Computed values

| crystal | space group | case | method | result |
|---|---|---|---|---|
| IrPt2B2 | C2/m | - | vdW-DF | average DOS within approximately ±0.2 eV of the Fermi level 0.312 states/eV per atom |
| YClBr2 | C2/m | - | rVV10 | softest optical mode frequency at q = 0 (negative if unstable) 41.40 cm^-1 |
| Ba2La2Co4O11 | Pmmm | - | HSEsol | maximum spin magnetic moment on a single atom 2.041 μB |
| BaAuAl6 | P4/mmm | neutral Al interstitial, supercell size: 32 atoms | PBEsol+D3(BJ) | average DOS within approximately ±0.4 eV of the Fermi level 0.285 states/eV per atom |